Computed values

[GGA-PBEsol] HfW2Sn (P21/m): mean distance d_avg of the 14 nearest atoms from the W site = 2.990 Å